Crystal; Symmetry; Case; Theory; Remark; Surface energy [J/m²]; expt.
InGaPSb; P3m1; (11-20) surface, 6.3 Å film; DFT-PBE; doubtful: it includes the strain energy of another functional's geometry; 0.25; -
HfWO4(100); Cmmm, no. 65; 6.8-Å-thick slab; DFT-PBEsol; -; 0.84; -
CoFe; P-6m2; (11-20) surface, 7.3 Å film; DFT-PBEsol; -; 2.62; -
HfNi2Si2(100); I4/mmm, no. 139; 7.4-Å-thick slab; DFT-PBEsol; -; 2.52; -
rhombohedral LaAlO3(11-20); R-3c, no. 167; 10.8-Å-thick slab; PET-MAD-S 1.6 (machine-learned potential); -; 1.61; -
WMoGeSi3; Amm2; (010) surface, 4.6 Å film; DFT-r2SCAN; -; 2.11; -
body-centered cubic Mo(001); -; 15.8-Å-thick slab; PET-OMat-S (machine-learned potential); -; 3.16; Mo (Im-3m): mean surface energy = 2.6 J/m²
CdS(11-20); P6_3/mmc, no. 194; 11.5-Å-thick slab; DFT-PBEsol; -; 0.46; -
rock salt CaSe(110); -; 10.5-Å-thick slab; revTPSS; -; 0.86; -
L10 PtNi; P4/mmm; (110) surface, 5.7 Å film; MEAM (force field); -; 2.18; -
YSc2In2N5(100); C2/m, no. 12; 18.7-Å-thick slab; DFT-PBEsol; -; 2.28; -
hcp Mg(0001); P6_3/mmc, no. 194; 10.3-Å-thick slab; DFT-PBEsol; -; 0.65; Mg (P63/mmc): mean surface energy = 0.79 J/m²
wurtzite ZnO; P63mc; (10-10) surface, 5.6 Å film; DFT-PBEsol; -; 0.92; -
Pb6S5Se(110); P2/m, no. 10; 3.7-Å-thick slab; BLYP; doubtful: it includes the strain energy of another functional's geometry; 0.38; -
ordered In0.5Ga0.5N(10-10); R-3m, no. 166; 4.6-Å-thick slab; DFT-PBE; -; 1.24; -
PtF4(110); Fdd2, no. 43; 10.1-Å-thick slab; DFT-PBE; -; 0.62; -